Simulation summary

Compound	Space group	System	Functional	Remark	Result
Hf2TiCN2 (10-10)	P-3m1	11.0 Å film	PBE	-	DOS within ~0.2 eV of EF 0.368 states/eV per atom
ZnPbNP	P3m1	(11-20) surface, 5.7 Å film	PBEsol	doubtful	DOS within ~0.2 eV of EF 0.275 states/eV per atom
CuZn	-	(110) film, about 8 Å thick, with Ag for the outermost Cu	PBE	-	DOS within ~0.2 eV of EF 0.374 states/eV per atom
In2GaSeS3	P3m1	sheet, 2 layers	r2SCAN+D3(BJ)	-	DOS within ~0.2 eV of EF 0.423 states/eV per atom
MoP	-	(10-10) film, about 14 Å thick, with C for the outermost P	BLYP	-	DOS within ~0.2 eV of EF 0.584 states/eV per atom
TaS2	R-3m	sheet, 2 layers	r2SCAN+rVV10	-	DOS within ~0.2 eV of EF 0.461 states/eV per atom
ScVGe4	F222	-	PBEsol	-	DOS within ~0.2 eV of EF 0.426 states/eV per atom
Fe3Co2 (010)	Fmmm	4.0 Å film	PBEsol	doubtful	DOS within ~0.2 eV of EF 0.849 states/eV per atom; spin polarisation of the electronic states near the Fermi level -60.86 %
bcc Ta (110)	-	9.3 Å film	optB88-vdW	-	DOS within ~0.2 eV of EF 1.304 states/eV per atom
NiCu5	C2/m	(100) surface, 4.1 Å film	optB88-vdW	-	DOS within ~0.2 eV of EF 0.445 states/eV per atom
GeNiSi	-	(110) film, about 8 Å thick, with Fe for the outermost Si	PBEsol	-	DOS within ~0.2 eV of EF 0.607 states/eV per atom; spin polarisation of the electronic states near the Fermi level -24.34 %; largest local magnetic moment (spin contribution) 2.847 μ_B
hcp Tc	P63/mmc	(10-10) surface, 14.1 Å film	rev-vdW-DF2	doubtful	DOS within ~0.2 eV of EF 1.046 states/eV per atom
IrPd2NiGe2 (001)	P-4m2	19.1 Å film	PBE	-	DOS within ~0.2 eV of EF 0.453 states/eV per atom
Zr2CN (11-20)	R-3m	9.8 Å film	PBEsol	-	DOS within ~0.2 eV of EF 0.405 states/eV per atom
dhcp Co (0001)	P6_3/mmc	6.0 Å film	PBE	-	DOS within ~0.2 eV of EF 1.275 states/eV per atom; spin polarisation of the electronic states near the Fermi level -77.95 %; largest local magnetic moment (spin contribution) 1.761 μ_B
NbW	Cmmm	(010) surface, 11.3 Å film	r2SCAN+SOC	-	DOS within ~0.2 eV of EF 0.762 states/eV per atom
TiMoN2	P-3m1	(10-10) surface, 4.9 Å film	PBE	-	DOS within ~0.2 eV of EF 0.512 states/eV per atom
TaAg	P4/nmm	(001) surface, 12.1 Å film	PBEsol	-	DOS within ~0.2 eV of EF 1.250 states/eV per atom
Ag3Ge (11-20)	P-6m2	8.6 Å film	PBE	doubtful	DOS within ~0.2 eV of EF 0.343 states/eV per atom
MnCoSi (001)	Pnma	10.2 Å film	PBEsol	-	DOS within ~0.2 eV of EF 0.826 states/eV per atom; spin polarisation of the electronic states near the Fermi level -42.97 %; largest local magnetic moment (spin contribution) 3.271 μ_B
GdFeO3-type SrRuO3 (001)	-	5.5 Å film	r2SCAN	-	DOS within ~0.2 eV of EF 0.841 states/eV per atom
Au3Bi (100)	Pmmn	7.0 Å film	PBE+D4	-	DOS within ~0.2 eV of EF 0.441 states/eV per atom
HfTiSi2 (010)	P2_1/m	3.7 Å film	optB88-vdW	-	DOS within ~0.2 eV of EF 0.719 states/eV per atom
Y3Au2	P4/mbm	-	r2SCAN	-	DOS within ~0.2 eV of EF 1.175 states/eV per atom